With DFT-LDA, we obtain for the (11-20) RhZn2Ga surface in #194 (10.4 Å film) (remark: doubtful: it includes the strain energy of another functional's geometry) a surface energy per unit area of 1.6 J m⁻².
With r2SCAN meta-GGA, we obtain for the (001) surface of YAgS2 in C2/m (12.2 Å film) a surface energy per unit area of 1.1 J m⁻².
With r2SCAN meta-GGA, we obtain for the (110) TaRu3Al2 surface in #123 (8.7 Å film) a surface energy per unit area of 2.6 J m⁻².
Calculations on the (001) Nb2W surface in #139 (4.9 Å film) with DFT-LDA (remark: doubtful: it includes the strain energy of another functional's geometry) yield a surface energy per unit area of 2.8 J m⁻².
With vdW-DF2, we obtain for the (110) BNbO4 surface in #216 (5.4 Å film) (remark: doubtful: it includes the strain energy of another functional's geometry) a surface energy per unit area of 2.0 J m⁻².
With PET-OMAD-S (machine-learned potential), we obtain for the (11-20) SnHgS2 surface in #164 (3.6 Å film) (remark: doubtful) a surface energy per unit area of 0.2 J m⁻².
Calculations on the (010) LaYO4 surface in #8 (5.9 Å film) with r²SCAN+D3(BJ) yield a surface energy per unit area of 1.4 J m⁻².
Calculations on the (100) Ca4FeO5 surface in #87 (7.3 Å film) with r2SCAN meta-GGA (remark: doubtful: the reference from which the result counts may be unsound) yield a surface energy per unit area of 0.9 J m⁻².